{"compound": "Ca2Al3O6F", "space_group": "P-1", "method": "BSE on r2SCAN", "O K-edge linear dichroism [Mb]": 1.51, "Bethe-Salpeter exciton binding energy Eb of the first O 1s absorption peak [eV]": 0.0}
{"compound": "AuIn3O6", "space_group": "P-1", "method": "BSE on r2SCAN", "O K-edge linear dichroism [Mb]": 4.72, "Bethe-Salpeter exciton binding energy Eb of the first O 1s absorption peak [eV]": 1.1}
{"compound": "ZnHPO4·H2O", "space_group": "P1", "method": "BSE on r2SCAN", "O K-edge linear dichroism [Mb]": 2.42, "Bethe-Salpeter exciton binding energy Eb of the first O 1s absorption peak [eV]": -1.0}
{"compound": "Ho2O3", "space_group": "Ia-3", "method": "BSE on r2SCAN", "O K-edge linear dichroism [Mb]": 0.00, "Bethe-Salpeter exciton binding energy Eb of the first O 1s absorption peak [eV]": 0.1}